{"compound": "monoclinic Hf₃Cu₄Si₄", "space_group": "#12", "system": "Cu_{Hf}⁰ defect (6-fold site), 33-site supercell, all Δμ = 0 relative to the elemental phases", "method": "HSE", "remark": "doubtful: it includes the strain energy of another functional's geometry", "defect formation energy [eV]": 2.69}
{"compound": "CdHgZn2Te4", "space_group": "Amm2", "system": "neutral Cd-on-Hg antisite, 32-atom cell, from the pure elements", "method": "PET-MAD-S 1.6 (machine-learned potential)", "defect formation energy [eV]": -0.73}
{"compound": "TaFePt14", "space_group": "P4/mmm", "system": "neutral Pt vacancy (site 3 of 5), 32-atom cell, from the pure elements", "method": "r²SCAN", "defect formation energy [eV]": 1.82}
{"compound": "rhombohedral MnIn₂SnO₆", "space_group": "#146", "system": "Vac_{Mn}⁰ defect, 40-site supercell, all Δμ = 0 relative to the elemental phases", "method": "GGA-PBEsol", "defect formation energy [eV]": 2.04}
{"compound": "tetragonal Fe₆GeSi", "space_group": "#123", "system": "Fe_{Ge}⁰ defect, 32-site supercell, all Δμ = 0 relative to the elemental phases", "method": "PET-OMat-S (machine-learned potential)", "defect formation energy [eV]": 0.76}
{"compound": "rhombohedral SnSi₄Ge₅", "space_group": "#160", "system": "Vac_{Ge}⁰ defect (site 2 of 5), 30-site supercell, all Δμ = 0 relative to the elemental phases", "method": "GGA-PBEsol", "remark": "doubtful: it relaxed to a cell whose proportions differ from the given one's by over 8%", "defect formation energy [eV]": 2.44}
{"compound": "tetragonal Nb₂AlSb₃", "space_group": "#115", "system": "Sbᵢ⁰ defect, 24-site supercell, all Δμ = 0 relative to the elemental phases", "method": "PET-MAD-S 1.6 (machine-learned potential)", "defect formation energy [eV]": 5.19}
{"compound": "FePt9Ga2", "space_group": "P4/mmm", "system": "neutral Pt vacancy (site 3 of 4), 48-atom cell, from the pure elements", "method": "r²SCAN+rVV10", "remark": "not the ground state; doubtful: it includes the strain energy of another functional's geometry", "defect formation energy [eV]": 1.38}
{"compound": "trigonal CsKCd₂Sb₂", "space_group": "#164", "system": "Sb_{Cd}⁰ defect, 24-site supercell, all Δμ = 0 relative to the elemental phases", "method": "DFT-LDA", "remark": "doubtful: it includes the strain energy of another functional's geometry", "defect formation energy [eV]": 0.74}
{"compound": "tetragonal YAu₂Al₂", "space_group": "#139", "system": "Vac_{Y}⁰ defect, 25-site supercell, all Δμ = 0 relative to the elemental phases", "method": "HSE", "remark": "doubtful: it includes the strain energy of another functional's geometry", "defect formation energy [eV]": 4.09}
{"compound": "hexagonal Ni₃AuIn₂", "space_group": "#187", "system": "In_{Ni}⁰ defect, 36-site supercell, all Δμ = 0 relative to the elemental phases", "method": "GGA-PBEsol", "defect formation energy [eV]": 0.55}
{"compound": "tetragonal MgCd₆ZnS₈", "space_group": "#111", "system": "Vac_{S}⁰ defect (next to 3 Cd and 1 Mg), 32-site supercell, all Δμ = 0 relative to the elemental phases", "method": "MACE-MPA-0 (machine-learned potential)", "defect formation energy [eV]": 2.81}
{"compound": "tetragonal TaP", "space_group": "#109", "system": "Taᵢ⁰ defect, 36-site supercell, μ_Ta at the Ta-rich limit", "method": "r²SCAN", "defect formation energy [eV]": 6.83}
{"compound": "Hf3Co2Ga4", "space_group": "P3", "system": "neutral Co vacancy (next to 3 Ga and 6 Hf), 27-atom cell, from the pure elements", "method": "BEEF-vdW", "remark": "doubtful: it includes the strain energy of another functional's geometry", "defect formation energy [eV]": 1.77}
{"compound": "rhombohedral RbScIn₂Cl₆", "space_group": "#146", "system": "Clᵢ⁰ defect, 30-site supercell, all Δμ = 0 relative to the elemental phases", "method": "DFT-LDA", "remark": "doubtful: it includes the strain energy of another functional's geometry", "defect formation energy [eV]": -0.70}
{"compound": "PdIn6", "space_group": "P4/mmm", "system": "neutral Pd-on-In antisite (site 3 of 3), 28-atom cell, Pd-rich", "method": "SevenNet-0 (machine-learned potential)", "defect formation energy [eV]": -0.94}
{"compound": "trigonal Cr₃HfTi₂N₆", "space_group": "#156", "system": "Vac_{N}⁰ defect (site 2 of 6), 48-site supercell, all Δμ = 0 relative to the elemental phases", "method": "BEEF-vdW", "remark": "doubtful: it includes the strain energy of another functional's geometry", "defect formation energy [eV]": 2.23}
{"compound": "Sc4RhPd2Au", "space_group": "R-3m", "system": "neutral Rh vacancy, 32-atom cell, from the pure elements", "method": "HSE", "remark": "doubtful: it includes the strain energy of another functional's geometry", "defect formation energy [eV]": 2.76}
{"compound": "tetragonal MnPd₆Bi", "space_group": "#123", "system": "Vac_{Bi}⁰ defect, 32-site supercell, all Δμ = 0 relative to the elemental phases", "method": "r²SCAN", "defect formation energy [eV]": 2.42}
{"compound": "hexagonal ScRuGa", "space_group": "#189", "system": "Vac_{Ga}⁰ defect (next to 3 Ru and 6 Sc), 27-site supercell, all Δμ = 0 relative to the elemental phases", "method": "DFT-LDA", "remark": "doubtful: it includes the strain energy of another functional's geometry", "defect formation energy [eV]": 2.57}
{"compound": "tetragonal SnCr₂Te₄", "space_group": "#141", "system": "Te_{Cr}⁰ defect, 28-site supercell, all Δμ = 0 relative to the elemental phases", "method": "r²SCAN+rVV10", "remark": "doubtful: it includes the strain energy of another functional's geometry", "defect formation energy [eV]": 1.60}
{"compound": "triclinic La₅B₂N₄O₂", "space_group": "#2", "system": "Vac_{O}⁰ defect, 26-site supercell, all Δμ = 0 relative to the elemental phases", "method": "GGA-PBEsol", "remark": "doubtful: it relaxed to a cell whose proportions differ from the given one's by over 8%", "defect formation energy [eV]": 6.34}
{"compound": "monoclinic ZrTiTe₄", "space_group": "#10", "system": "Vac_{Te}⁰ defect (next to 2 Ti and 1 Zr), 24-site supercell, all Δμ = 0 relative to the elemental phases", "method": "HSE06+D3(BJ)", "remark": "doubtful: it includes the strain energy of another functional's geometry", "defect formation energy [eV]": 2.79}
{"compound": "TaNb5C3", "space_group": "R3", "system": "neutral Nb vacancy (site 2 of 3), 36-atom cell, from the pure elements", "method": "GGA-PBEsol", "defect formation energy [eV]": 5.20}